Computed values

crystal  case  method  remark  charge transition level above the a-In3GaZn2O8 VBM for 0 → -1, at the fixed geometry of the initial charge state [eV]  Franck-Condon shift in the final state of the 0 → -1 charge transition [eV]  mass-weighted structural difference between the equilibrium geometries in charge states 0 and -1 [amu^½ Å]
gallium substituting for hafnium near the interface of amorphous HfO2 on amorphous In3GaZn2O8  distance to interface 1 = 5.8 Å, in a-HfO2, O coordination number 6  HSE06  one site in one model; a metastable level; this method missed its lab check; includes rebonding  2.54  2.18  9.5